PW91 run on Nb1 Re1 S2 Te2, freestanding sheet (remark: doubtful) finished: EA = 3.6 eV